First-principles data

According to DFT (PBE), Sc₃GaO₆ in R3 (at 8 GPa) has an electron band mass of 1.94 m0.